{"formula": "decomposition of surface-bound CHC to surface-bound C2 and hydrogen adatom on Ru(10-11)", "xc": "harmonic transition-state theory on rev-vdW-DF2", "remark": "this method missed its lab check on barriers", "log10 of the forward rate constant in s⁻¹ (200 °C)": -0.4, "log10 of the forward rate constant in s⁻¹ (300 °C)": 2.0, "log10 of the forward rate constant in s⁻¹ (400 °C)": 3.7, "log10 of the backward rate constant in s⁻¹ (300 °C, per site at unit coverages)": 4.6}